DFT results

When C10H16N2S2 in P-1 (pressurized to 1 GPa) is calculated with DD-RSH-CAM, the calculated lowest direct bandgap is 4.766 eV. We ran LDA on Ti3Co5Al4 in Pmm2 (+4.5% biaxial strain in the (010) plane) and found that its electronic density of states near the Fermi level (within about 0.4 eV) is 0.751 states/eV per atom and its maximum local spin moment is 0.003 Bohr magnetons. We ran SCAN+rVV10 on OsTiSr2O6 in Fm-3m and found that its average volume per atom is 12.0 Å^3/atom. When Nb in Im-3m ((110) in-plane biaxial strain of -0.8%) is calculated with r2SCAN+rVV10, the electronic density of states near the Fermi level (within about 0.2 eV) is 1.459 states/eV per atom, the average v_F is 5.824 10⁵ m/s, the E_strain is 1.369 meV per atom and the ⟨σ_∥⟩ (tension positive) is -1.383 GPa.